When HF-mediated Ge–Si bond scission in the SiGe model cluster GeH2(SiH3)-SiH3 in water (2 further explicit waters, etchant at 1 mol/L, direct path with no adduct) is calculated with LC-ωPBE-D3(BJ)/SMD//B3LYP-D4 (remark: this method missed its lab check; ωB97M-V's barriers for Ge and SiGe are far above those from measured etch rates), the Δ‡G at 25 °C (greatest increase from the reactants or any preceding local minimum) is 199.3 kJ mol⁻¹ and the decadic logarithm of the Eyring–Polanyi rate per bond in s⁻¹ at 25 °C with etchant at 1 mol dm⁻³ is -22.1.
When crystalline InAlP2 (P-4m2) with 3.4×10²⁰ cm⁻³ of Zn impurities at 3.12% Al-site occupancy (ordered alloy, periodic array of neutral dopants, at the undoped r2SCAN lattice, no spin-orbit coupling) is calculated with TASK on r2SCAN geometries (remark: not checked against measurements), the height of the conduction valley at 0.21 of the Γ-to-Z distance above the conduction band minimum in the pristine host is 0.113 eV, the Δ energy of the conduction valley 0.21 of the way from Γ to Z above the CBM, doped vs. undoped is -0.007 eV, the height of the R conduction valley above the conduction band minimum, undoped host is 0.117 eV and the change upon doping in the energy offset of the R conduction valley from the CBM is -0.013 eV.